compound; case; method; remark; result
beta-Ga2O3; (v_O + v_O) complex, charge +1, spin 1/2, on the O site with 3 Ga at a mean 1.91 Å and the O site with 3 Ga at a mean 1.87 Å, about C1 symmetry; PBEsol on HSE06 geometries; this charge is never the stable one; "summed spin population Σρ(Ga) 0.65 electrons; summed spin population Σρ(O) 0.35 electrons"
wurtzite GaN; (Mn_Ga + Sc_Ga) complex, charge +1, spin 3/2, about Cs symmetry; HSE06 hybrid DFT; -; "summed spin population Σρ(Ga) 0.10 electrons; summed spin population Σρ(Mn) 3.07 electrons; summed spin population Σρ(N) -0.17 electrons; summed spin population Σρ(Sc) 0.01 electrons"
zinc-blende GaP; (Te_P + v_P) complex, charge +1, spin 1/2, about C1 symmetry; r2SCAN on HSE06 geometries; this charge is never the stable one; "summed spin population Σρ(Ga) 0.65 electrons; summed spin population Σρ(P) 0.34 electrons; summed spin population Σρ(Te) 0.01 electrons"